First-principles data

tungsten monocarbide (space group P-6m2, hexagonal), Re_W by r2SCAN (remark: not checked against measurements) => heat of solution of rhenium (references: bulk Re and bulk W) 0.07 eV
W2N (space group I41/amd), Fe on W's site by optB86b-vdW on r²SCAN geometries (remark: not checked against measurements; the host's order may not be its lowest) => heat of solution of iron (references: bulk Fe and bulk W) -0.16 eV
ruthenium monosilicide (space group Pm-3m, cubic), Ag_Si, element-rich limits at μi = μi(pure element) or where a vacancy formation energy reaches zero, other compounds neglected by r2SCAN (remark: not checked against measurements; may not be converged with the cell's size) => heat of solution of bulk silver at the Ru-rich limit 1.93 eV, heat of solution of bulk silver at the Si-rich limit 2.20 eV
Ti2AlC (space group P63/mmc, hexagonal), Pd_Ti by r2SCAN (remark: not checked against measurements) => heat of solution of palladium (references: bulk Pd and bulk Ti) 2.29 eV